DFT results

According to r²SCAN+rVV10, WNb2Se6 (C2/m, no. 12) has a plasma frequency of 1.69 eV, a root-mean-square Fermi velocity of 2.87 ×10⁵ m/s, a product of electrical resistivity ρ and carrier mean free path λ of 53.9 ×10⁻¹⁶ Ω m², a minimum plasma frequency of 0.93 eV, a largest principal plasma frequency of 2.46 eV and a ρλ product along the best axis of 27.8 ×10⁻¹⁶ Ω m². At the r2SCAN level, In6Ir5La7Ge3 (P-6, no. 174) shows a n(Ge 4p) per atom summed over filled states of 2.9 and a mean energy of the filled germanium 4p states measured from the Fermi level of -2.50 eV.